First-principles data

1. VFeSi2 [P21]: DFT-r2SCAN total magnetic moment per atom 0.53 μ_B/atom
2. Ca8Ga8O19 [Cm]: DFT-r2SCAN total magnetic moment per atom 0.00 μ_B/atom
3. Na4UO5 [I4/m]: r2SCAN+rVV10 total magnetic moment per atom 0.00 μ_B/atom
4. ZnSiAsP [I212121]: DFT-HSE06 total magnetic moment per atom 0.00 μ_B/atom
5. Cu3BS4 [I-42m]: r2SCAN+rVV10 total magnetic moment per atom 0.00 μ_B/atom
6. 1:2 ordered perovskite Ba3MgTa2O9: DFT-r2SCAN total magnetic moment per atom 0.00 μ_B/atom
7. wurtz-stannite Cu2HgSiS4: r2SCANh total magnetic moment per atom 0.00 μ_B/atom
8. ZnInPS [R3m]: HSE06+D3 total magnetic moment per atom 0.00 μ_B/atom
9. RbNb2PS10 [Pc]: HSEsol total magnetic moment per atom 0.00 μ_B/atom
10. CeMn2Si2 [I4/mmm]: DFT-r2SCAN (remark: the magnetic order is undecided) total magnetic moment per atom 0.21 μ_B/atom
11. LuMoC2 [R-3m]: DFT-r2SCAN total magnetic moment per atom 0.00 μ_B/atom
12. B-Nb2O5 [C2/c]: DFT-HSE06 total magnetic moment per atom 0.00 μ_B/atom
13. Pd2InTe [P-6m2]: DFT-r2SCAN total magnetic moment per atom 0.00 μ_B/atom
14. Cu2MgSnSe4 [I-4]: r2SCANh total magnetic moment per atom 0.00 μ_B/atom
15. Au4GeO4 [P42/n]: DFT-r2SCAN total magnetic moment per atom 0.00 μ_B/atom
16. Ag2CdSiTeSe3 [Cm]: DFT-HSE06 total magnetic moment per atom 0.00 μ_B/atom